First-principles data

Y4PtNi3 in I4/mmm | r²SCAN+rVV10 | density of states within about 0.4 eV of the Fermi energy: 0.630 states/eV per atom
Hf4ZrS9Te in P3m1, -0.5% biaxial strain in the (0001) plane | SCAN+rVV10 | density of states within about 0.4 eV of the Fermi energy: 0.170 states/eV per atom
Mo2Re2S3Te5 in P3m1 | HSE06 | density of states within about 0.4 eV of the Fermi energy: 0.223 states/eV per atom | spin polarisation of the electronic states near the Fermi level: 47.50 % | maximum local spin moment: 0.847 Bohr magnetons
ZrAgSb in Pnma | HSE06 | density of states within about 0.4 eV of the Fermi energy: 0.314 states/eV per atom